| Crystal | Symmetry | Case | Method | Remark | Result |
|---|---|---|---|---|---|
| gas-phase dissociation MoO2Cl(OEt) → MoO2Cl + OEt | - | - | r2SCAN-D4//ωB97X-D3(BJ) | not checked against measurements; a structure keeps a stray imaginary mode | ΔE_diss(0 K) 4.19 eV |
| (2×2) phase of fcc-site O on Ir(111) at 1/4 ML coverage | - | C atom (in C2H3O; bonded to O and C, and to O of the surface) of reacted acetic acid (split into C2H3O (on Ir and O) and OH (on Ir)), coverage 0.98 per nm² | r2SCAN ΔSCF on r2SCAN+rVV10 geometries | other products may be lower | C 1s binding energy (referenced to the Fermi level, calibrated to one measured line) 287.06 eV |
| MoHO2Cl* on Mo(110) | - | - | rev-vdW-DF2 | this method missed its lab check | formation energy relative to Mo(s), HCl(g), H2O(g) and H2(g) -4.22 eV |
| bixbyite scandia | - | aluminum interstitial (Al(i)) | HSE06 | a lower state may be missing; the host's gap may be too narrow; this method missed its lab check | (+/3+) charge transition level above the VBM 4.69 eV; (+/3+) charge transition level below the CBM 1.03 eV; (0/+) charge transition level above the VBM 4.71 eV; (0/+) charge transition level below the CBM 1.01 eV |
| diamond cubic silicon | - | chlorine interstitial (Cl(i)), with the pure elements as reservoirs | HSE06 | a lower state may be missing; not checked against measurements | formation energy (EF = Eg/2) 2.18 eV; most stable charge state with the Fermi level at midgap 1 e; defect formation energy at the valence band maximum (q = +1) 1.61 eV |
| Σ3 (111)[1-10] symmetric tilt CSL boundary in CsCl-type NiAl with Ni substituted by Zr | - | one solute atom per 0.57 nm² | RPBE | not checked against measurements | Rice-Wang change in cleavage work per impurity atom (negative when embrittling), impurity at its minimum-energy site on either cleaved surface -0.94 eV |
| 4H-silicon carbide | P6_3mc | carbon-on-silicon antisite defect paired with a silicon vacancy (C(Si)–V(Si)), 4H polytype, charge -2, spin 1, on the hexagonal site of Si and the quasi-cubic site of Si, about C1 symmetry, nucleus: C with 3 Si at 1.82 to 1.83 Å, 3.42 Å from the atom with the most spin | r2SCAN on HSE06 geometries | - | site spin magnetisation (Voronoi-cell integration) 0.558 electrons |
| clean W(110) surface | - | reaction MoO2Cl2 → MoO2Cl* + Cl* at a full inhibitor layer of trimethoxy(propyl)silane (bound by Si(nPr)(OMe)3 → SiC5H13O2* + CH2O* + ½ H2; 2.0 per nm²), 1.48 nm² cell, gas at 10 Pa | transition-state theory on rev-vdW-DF2//r2SCAN+rVV10 | not checked against measurements; the adsorbed precursor is ionized, so this holds only at about one per cell; the inhibitors move aside, over an unknown barrier; with estimated vibrations | log10(r_fwd / s⁻¹) per site at 400 °C, reverse reaction neglected 4.2 |